[r²SCAN on r²SCAN+rVV10 geometries] polar o-phase (Pca21) Hf0.5Zr0.5O2 (111) film with 5 layers of metal ions and vacuum on both sides, polar axis c, Hf and Zr in alternate planes, 1×2 cell, with 3 × (OH⁻ added on the positive face and H⁺ added on the negative face) per 91 Å² cell (remark: not checked against measurements): total energy of the corresponding bulk phase relative to the bulk m-phase (P21/c) = 54.6 meV per cation
[r²SCAN on r²SCAN+rVV10 geometries] unsupported (110) nanosheet comprising 6 cationic layers of t-HfO2 (P42/nmc), indexed on a 3.6 × 3.6 × 5.2 Å cell, with 1 × (O added as a peroxide) on each face per 26 Å² cell (remark: not checked against measurements): total energy of the corresponding bulk phase relative to the bulk m-phase (P21/c) = 147.5 meV per cation
[r²SCAN+rVV10] unsupported (112) nanosheet comprising 8 cationic layers of t-ZrO2 (P42/nmc), indexed on a 3.6 × 3.6 × 5.2 Å cell, with 1 × (O replaced by 2 F) on each face per 37 Å² cell (remark: not checked against measurements): total energy of the corresponding bulk phase relative to the bulk m-phase (P21/c) = 60.9 meV per cation